NaMnP(100) surface [#129], 9.3-Å-thick slab
functional: GGA-PBEsol
average nearest-neighbor distance ⟨d$_{NN}$⟩: 2.469 Å
slab thickness d between the centres of the outermost atoms: 7.811 Å
smallest interatomic separation: 2.229 Å

silver chromium disulfide(11$\bar{2}$0) surface [#160], 3.5-Å-thick slab
functional: GGA-PBE
average nearest-neighbor distance ⟨d$_{NN}$⟩: 2.325 Å
slab thickness d between the centres of the outermost atoms: 2.157 Å
smallest interatomic separation: 2.263 Å